Simulation summary

* zinc-blende Ge0.5Si0.5, Sn-on-Ge substitution, ordered model, neutral: DFT-r2SCAN interatomic separation r(Sn-Si) for the 4 Si atoms closest to Sn 2.54 Å, radial force constant kr between Sn and each of its 4 nearest Si neighbours 7.8 eV/Å²
* amorphous SiO2 with 4.1 OH per 100 Å² of surface, RuO4 adsorbed on a full inhibitor layer of butanoic acid (bound by nPrCOOH + OH* → C4H7O2* + H2O; 3.4 per nm²), 1.45 nm² cell: rev-vdW-DF2//r2SCAN+rVV10 (remark: not checked against measurements; one patch of a glass that a learned potential made; the slab has a lower form) non-dissociative adsorption energy (negative if bound) -0.41 eV
* wurtzite-type AlN with zinc substituted on 8.33% and silicon on 8.33% of the cation sites, (0001) film at +2% biaxial strain, one quasi-random Al40Zn4Si4N48 cell, single domain: DFT-r2SCAN (remark: the same calculation in r2SCAN+rVV10 missed its lab check) substrate-clamped piezoelectric constant d33,f in the out-of-plane direction 5.35 pm/V
* isolated neutral Mg–W diatomic system, lowest electronic state found, relative to the separate atoms: scalar-relativistic ωB97M-V (remark: not checked against measurements; lacks spin-orbit coupling, which matters here) interaction energy at a separation of 2.6 Å -0.478 eV
* Lu3Os (#62), r2SCAN structure, axes c < a < b: r2SCAN + SOC Sharvin conductance per unit area through the (001) plane 0.187 ×10¹⁵ S/m², Sharvin conductance per unit area through the (100) plane 0.176 ×10¹⁵ S/m², Sharvin conductance per unit area through the (010) plane 0.209 ×10¹⁵ S/m², Sharvin conductance per unit area through the (110) plane 0.188 ×10¹⁵ S/m², Sharvin conductance per unit area through the (101) plane 0.187 ×10¹⁵ S/m², Sharvin conductance per unit area through the (011) plane 0.192 ×10¹⁵ S/m²
* the fcc Cu(001) / 7 C atoms per nm² / fcc Cu(001) junction, listed from the bottom up, close-packed rows parallel: DFT-r2SCAN (remark: this method missed its lab check; an idealized interface) separation energy per unit area at the weakest plane 2.55 J m⁻²
* N on O's site in amorphous In-Ga-Zn oxide (In:Ga:Zn = 2:2:1), at an O site originally bonded to In at 2.05 Å, In at 2.07 Å, In at 2.14 Å: DFT-r2SCAN (remark: a learned potential made the glass; not checked against measurements, and a related check on crystals missed; one site in one model) ε(+/-) − Ev 0.74 eV
* Mo(CH2CHCH2)4/H2O2 process for Mo, Mo(CH2CHCH2)4(g) + 12 H2O2(g) → Mo(s) + 12 CO2(g) + 22 H2(g): rev-vdW-DF2 (remark: this method missed its lab check, putting depositions too far uphill) electronic contribution to the reaction energy -30.92 eV, ΔrG at 200 °C, pi = 1 bar for every gas -47.07 eV, ΔrG at 300 °C, pi = 1 bar for every gas -49.57 eV, ΔrG at 400 °C, pi = 1 bar for every gas -52.10 eV
* gaseous WH3⁻, quintet, anion of: tungsten trihydride: B2GP-PLYP-D3(BJ)//ωB97X-D3(BJ) E(triplet) − E(quintet) 0.55 eV
* La3Cu4P4O2 (#139), r2SCAN structure: HSE06 + Boltzmann transport with a constant mean free path (remark: the same calculation in r2SCAN missed its lab check; may not be converged; so anisotropic that a polycrystal's value can lie far from the mean) apparent carrier concentration from the magnitude of the mean Hall coefficient at 295 K 0.549 ×10²² cm⁻³, Hall mobility μH at 295 K per nanometer of mean free path 3.16 cm²/(V s)
* wurtzite-type AlN with beryllium substituted on 8.33% and titanium on 8.33% of the cation sites, stress-free, one quasi-random Al40Be4Ti4N48 cell: DFT (LDA) longitudinal sound velocity v33^D 10.19 km/s
* Hf(HBr)(NH)Br3 adsorbate on the Hf/N-terminated HfN(100) facet: rev-vdW-DF2 (remark: the program warned about an electronic state) d_min(Hf–N), adsorbate Hf to surface N 2.15 Å, d_min(Hf_ads-Hf_surf) 3.08 Å, d_min(Br–Hf), adsorbate Br to surface Hf 2.77 Å, d_min(N–Hf), adsorbate N to surface Hf 2.11 Å, longest hafnium-bromine bond length in the adsorbate 3.01 Å, Br–H bond length in the adsorbate 1.44 Å
* gas-phase electron-impact dissociative ionization e + SeO3 → SeO2⁺ + O + 2e: CCSD(T)//ωB97X-D3(BJ) (remark: not checked against measurements) thermochemical reaction threshold ΔE(0 K) 13.79 eV
* amorphous InGaZnO4, In atom (neighbours O at 1.99, 2.04, 2.06 and 2.14 Å; nearest metal Zn at 3.09 Å; 2.47 Å from the defect) at an O vacancy (charge +2; the missing O was bonded to 2 In and 1 Ga; nearest metals In at 2.3 Å, In at 2.5 Å, Ga at 3.0 Å, In at 3.2 Å and Ga at 3.4 Å): r2SCAN ΔSCF (remark: not checked against measurements; a learned potential made the glass; without the cell's charged background, about 0.2 eV higher per unit of positive charge) In 3d binding energy relative to the average for indium in the defect-free film 0.71 eV
* SiI2 adsorbed on Si-terminated t-MoSi2(112): r2SCAN+rVV10//rev-vdW-DF2 (remark: the same calculation in rev-vdW-DF2 missed its lab check; a pose with a barely broken bond is lower; some starts fell apart, so it may be short-lived) E_ads (negative if bound) -2.71 eV, E_f [HI(g)/SiH4(g)/H2(g) reference] -2.53 eV
* otherwise hydrogen-covered silicon (001)-(2×1) surface with SB steps in the rebonded configuration, reaction GeH2(g) → GeH2* (addition to dangling bonds; the Ge atom bridges the two sites) at the two atoms of the upper terrace's last dimer (bare Si and bare Si), 4.73 nm² cell: r2SCAN+rVV10 (remark: not checked against measurements) reaction energy from separated reactants to product -3.22 eV